Computed values

* monoclinic hafnium(IV) oxide, Mn$_{Hf}$, energetically preferred configuration in each charge state: HSE06 hybrid DFT (remark: the supercell may bias an open shell's anisotropy; it may have changed its form; not checked against measurements) thermodynamic transition level ε(-1/-2) relative to the valence band maximum under -2% biaxial strain in the (001) plane 3.199 eV